We ran r2SCAN on TlAgPuS3 in Cmcm and found that its μ_0M_s is 0.31 T.
When NbCrCo in Amm2 is calculated with r2SCAN, the μ_0M_s is 0.53 T and the Fermi-level spin polarization is -9 %.
We ran r2SCAN on tetragonal Mn2Pt8P in P4/mmm, tetragonal and found that its μ_0M_s is 0.68 T and its Fermi-level spin polarization is 4 %.
We ran r2SCAN on PuPO4 in P21/c and found that its μ_0M_s is 0.79 T.